beta-K2Hg3Ge2S8 | rev-vdW-DF2 | hole conductivity effective mass (directional harmonic mean): 0.829 m0
ordered Hf0.25Ti0.75O2 in #12 | GLLB-SC | calculated VBM–CBM gap: 3.97 eV
RuIr in Cmmm | DFT (PBEsol) | density: 17.17 g/cm³ | mean NN distance: 2.660 Å | cell parameter a: 2.672 Å | cell parameter along the b axis: 4.601 Å | lattice constant c: 4.615 Å | ⟨d⟩ from the Ir site to its 10 NNs: 2.665 Å
In2AlGaAs4 in #6, +1% uniaxial strain along [100] | DFT (PBEsol) | longest center-to-vertex distance in the Al coordination polyhedron: 2.477 Å | strain averaged over the two transverse directions: -0.259 %
BiSc2AlO6 in R3, on the lattice of BiFe2AlO6 | r2SCAN meta-GGA | conduction-band effective mass: 0.87 m0
LaNiGa2 in #65, at 6 GPa | DFT (PBEsol) | electronic density of states near the Fermi level (within about 0.2 eV): 0.698 states/eV per atom
Ag6STeBr2 in #5 | PET-MAD-S 1.6 (machine-learned potential) (remark: doubtful: it relaxed to a cell whose proportions differ from the given one's by over 8%) | average volume per atom: 24.5 Å³/atom
Sn2HfGeP4 in #8 | r2SCAN meta-GGA | calculated direct band gap: 0.903 eV
In6SbAs2P3 in #157, -2% biaxial strain in the (0001) plane | PET-MAD-S 1.6 (machine-learned potential) (remark: without LO-TO splitting) | ω_max(Γ): 321 cm^-1
MoTaSe4, ultrathin sheet | DFT (PBE) | ΔHf: -0.74 eV per atom
W2MoO9 in #65, +1.6% biaxial strain in the (100) plane, other dimensions held | DFT (PBE) | mean NN distance: 1.931 Å | shortest W–neighbor distance in the first coordination shell: 1.920 Å | longest center-to-vertex distance in the W coordination polyhedron: 1.945 Å
γ′-Fe3PdN, +3% biaxial strain in the (001) plane | DFT (PBE) | calculated VBM–CBM gap: 0.00 eV
Sr2ZrRuO6 in P4/mmm, at 8 GPa | r2SCAN+rVV10 | near-EF spin polarization: -90.70 %
rock-salt VN in Fm-3m | LAK | calculated VBM–CBM gap: 0.00 eV [expt.: band gap 0 eV (NaCl type, a metal, no gap)]
zinc-blende boron monophosphide | DFT (PBEsol) | mean high-frequency relative permittivity: 9.339 | zero-frequency electronic refractive index (directional average): 3.056 | birefringence (ne − no): 0.000 [expt.: electronic permittivity 7.8 (300 K), refractive index 3.1 (zincblende, 300 K)]
B20 CoGe in P213, at 20 GPa | DFT-LDA (remark: without LO-TO splitting) | ω_max(Γ): 345 cm^-1